Simulation summary

Zr5SnN8 [No. 216] by DFT-PBEsol (remark: doubtful) => directionally averaged hole effective mass (harmonic mean) 0.637 m₀
CuAl3As2Se2 [No. 115] by DFT (LDA) => directionally averaged hole effective mass (harmonic mean) 0.335 m₀
Na2ZnBr4 [No. 65], (001) in-plane biaxial strain of +2% by DFT-HSE06 (remark: doubtful) => directionally averaged hole effective mass (harmonic mean) 1.160 m₀
PbS2O8 [No. 12] by r2SCAN+rVV10 (remark: doubtful) => directionally averaged hole effective mass (harmonic mean) 4.474 m₀
indium monosulfide [No. 194], at a pressure of 8 GPa by DFT (LDA) => directionally averaged hole effective mass (harmonic mean) 0.422 m₀
ScGaN2 [No. 156], at a pressure of 6 GPa by DFT-PBEsol => directionally averaged hole effective mass (harmonic mean) 2.168 m₀
In3GaSe3S [No. 8], +2% (100) biaxial strain, out-of-plane dimension fixed by DFT (LDA) (remark: doubtful: the gap is so narrow that the bands may be inverted) => directionally averaged hole effective mass (harmonic mean) 0.124 m₀
C4H6N2O4 [No. 2], at a pressure of 1 GPa by r2SCAN+D3(BJ)-ATM (remark: doubtful) => directionally averaged hole effective mass (harmonic mean) 3.216 m₀
C8H12N4 [No. 2], under uniaxial strain of -1.2% in the [001] direction by HSE06+D3 (remark: doubtful) => directionally averaged hole effective mass (harmonic mean) 8.379 m₀
gallium antimonate [No. 12], +0.75% shear deformation between [010] and [001] by DFT-r2SCAN (remark: doubtful) => directionally averaged hole effective mass (harmonic mean) 6.334 m₀
LuHfNO2 [No. 74] by vdW-DF-C09 => directionally averaged hole effective mass (harmonic mean) 0.337 m₀
IBr3 [No. 2], at a pressure of 4 GPa by rev-vdW-DF2 => directionally averaged hole effective mass (harmonic mean) 1.407 m₀
wurtzite copper hydride by PBEsol+D3 => directionally averaged hole effective mass (harmonic mean) 0.449 m₀
ilmenite zinc metastannate, under uniaxial strain of -3% in the [0001] direction by DFT-r2SCAN => directionally averaged hole effective mass (harmonic mean) 2.984 m₀, E_strain 6.222 meV per atom, σ (uniaxial, tension positive) -5.519 GPa
BaPbTe2 [No. 123] by DFT-PBEsol (remark: doubtful) => directionally averaged hole effective mass (harmonic mean) 0.426 m₀
Ag2YGaGeO6 [No. 5], at a pressure of 3 GPa by DFT-r2SCAN => directionally averaged hole effective mass (harmonic mean) 1.931 m₀
POF [P21], +2.4% uniaxial strain along [001] by DFT (LDA) (remark: doubtful) => directionally averaged hole effective mass (harmonic mean) 1.266 m₀
MgScNO [No. 57], at a pressure of 4.5 GPa by DFT-HSE06 (remark: doubtful) => directionally averaged hole effective mass (harmonic mean) 0.493 m₀
KTlO [No. 12], under uniaxial strain of -3.6% in the [010] direction by DFT-PBEsol => directionally averaged hole effective mass (harmonic mean) 1.417 m₀, E_strain 5.333 meV per atom, σ (uniaxial, tension positive) -2.003 GPa
CdCl3 [No. 5] by DFT-r2SCAN (remark: doubtful: it relaxed to a cell whose proportions differ from the given one's by over 8%) => directionally averaged hole effective mass (harmonic mean) 3.903 m₀
Ta4Os2NiPdSn4 [No. 82], (001) in-plane biaxial strain of +1.5% by DFT-HSE06 (remark: doubtful) => directionally averaged hole effective mass (harmonic mean) 0.801 m₀
B5PAs3Sb [No. 160], +1% (0001) biaxial strain, out-of-plane dimension fixed by GFN1-xTB (tight binding) => directionally averaged hole effective mass (harmonic mean) 0.190 m₀
C6Br4F8N2O6 [No. 2] by HSE06+D3(BJ) (remark: doubtful) => directionally averaged hole effective mass (harmonic mean) 4.207 m₀
SrMgBi4O8 [No. 8] by r2SCAN+D3(BJ) (remark: doubtful) => directionally averaged hole effective mass (harmonic mean) 1.594 m₀
Mg3SnSe2Te2 [No. 160], (11-20) in-plane biaxial strain of +1.2% by DFT-r2SCAN => directionally averaged hole effective mass (harmonic mean) 0.507 m₀, E_strain 2.210 meV per atom, mean biaxial stress (tension positive) 1.178 GPa
CS2 [P42/mnm] by rev-vdW-DF2 (remark: doubtful) => directionally averaged hole effective mass (harmonic mean) 1.186 m₀
Pb2Cd2S3Te [No. 160] by DFT-r2SCAN => directionally averaged hole effective mass (harmonic mean) 0.944 m₀
Sb3NbO7 [No. 20] by DFT-PBEsol => directionally averaged hole effective mass (harmonic mean) 0.954 m₀
ScAlTe3 [Cmc21] by r2SCAN+rVV10 => directionally averaged hole effective mass (harmonic mean) 0.334 m₀
CsKMg2BiSb [Aem2] by DFT-r2SCAN => directionally averaged hole effective mass (harmonic mean) 0.477 m₀
Al4CO4 [Cmc21] by LAK (remark: doubtful) => directionally averaged hole effective mass (harmonic mean) 5.502 m₀
MgZnO2 [No. 156], +3% uniaxial deformation along [11-20], cell otherwise fixed by rSCAN (remark: doubtful) => directionally averaged hole effective mass (harmonic mean) 0.852 m₀